DFT results

Q: What does r2SCAN+rVV10 give for ErGdO2Br2 (P4mm)?
A: The effective mass of holes in the a–b plane is 2.2 m_e and the c-axis hole effective mass is 1.2 m_e.

Task: estimate the DFT (r2SCAN) result for Rh12Sr2Si7 (P-6).
Answer: unscreened Drude plasma energy 2.05 eV, lowest of the three principal unscreened plasma energies 1.74 eV, lowest plasmon frequency 17.68 eV, localized surface plasmon resonance quality factor −ε1/ε2 at 633 nm 0.08, solar absorptance αs (opaque) 42 % and T_vis of a 10 nm film 23 %

Task: estimate the DFT (r2SCAN) result for IrMoNb2 (P4/mmm).
Answer: reflectance dip wavelength 390 nm and reflectance R(λ_dip) 55 %

Q: What does DFT (r2SCAN) give for CaZrAs (I4/mmm)?
A: The reflectance dip wavelength is 470 nm and the reflectance R(λ_dip) is 28 %.